Computed values

Task: estimate the harmonic transition-state theory on optB88-vdW//rev-vdW-DF2 result for the decomposition of surface-bound AlH₃Cl to surface-bound AlH₃ and chlorine adatom on Mo(110) (remark: the same calculation in rev-vdW-DF2 missed its lab check on barriers; a bond is so stretched that an adsorbate may be little more than its pieces).
Answer: log10 of the forward rate constant in s⁻¹ (200 °C) 9.3, log10 of the forward rate constant in s⁻¹ (300 °C) 9.8 and log10 of the forward rate constant in s⁻¹ (400 °C) 10.1

Q: What does harmonic transition-state theory on RPBE//rev-vdW-DF2 give for conversion of the ring species cyclo[CH₂CH₂CH₂CH₂CH₂CH₂]* to cyclo[CH₂CH₂CH₂CH₂CH₂CH]* with release of H* onto Ru(101̄1) (remark: the reactant is unbound in this method, so this means little)?
A: The log10 of the forward rate constant in s⁻¹ (200 °C) is 5.4, the log10 of the forward rate constant in s⁻¹ (300 °C) is 6.6 and the log10 of the forward rate constant in s⁻¹ (400 °C) is 7.6.

Q: What does harmonic transition-state theory on optB88-vdW//rev-vdW-DF2 give for the reaction Ir(chd)* + O* → Ir* + cyclo[CH(O)CHCH2CH2CHCH]* on Ir(211) (chd: 1,3-cyclohexadiene) (remark: the same calculation in rev-vdW-DF2 missed its lab check on barriers; the barrier may be far too high, as the path may not begin at the reactant's lowest pose)?
A: The log10 of the forward rate constant in s⁻¹ (200 °C, per site at unit coverages) is -23.8, the log10 of the forward rate constant in s⁻¹ (300 °C, per site at unit coverages) is -17.2, the log10 of the forward rate constant in s⁻¹ (400 °C, per site at unit coverages) is -12.7 and the log10 of the backward rate constant in s⁻¹ (300 °C, per site at unit coverages) is -3.6.

Task: estimate the harmonic transition-state theory on RPBE//rev-vdW-DF2 result for the C₂H₂* + O* → CHC* + OH* step on the (111) surface of Rh.
Answer: log10 of the forward rate constant in s⁻¹ (200 °C, per site at unit coverages) -4.4, log10 of the forward rate constant in s⁻¹ (300 °C, per site at unit coverages) -1.2, log10 of the forward rate constant in s⁻¹ (400 °C, per site at unit coverages) 1.0 and log10 of the backward rate constant in s⁻¹ (300 °C, per site at unit coverages) 3.9

Q: What does harmonic transition-state theory on RPBE//rev-vdW-DF2 give for the decomposition of adsorbed Ta(CH₃CH(CH₂)CH₃)Br₄ into adsorbed TaBr₄ and adsorbed CH₃CH(CH₂)CH₃ on the Al-terminated (110) surface of Al₃Ta (remark: the barrier may be too low, as DFT didn't follow the whole path)?
A: The log10 of the forward rate constant in s⁻¹ (200 °C) is 8.3, the log10 of the forward rate constant in s⁻¹ (300 °C) is 9.1, the log10 of the forward rate constant in s⁻¹ (400 °C) is 9.6 and the log10 of the backward rate constant in s⁻¹ (300 °C, per site at unit coverages) is -2.2.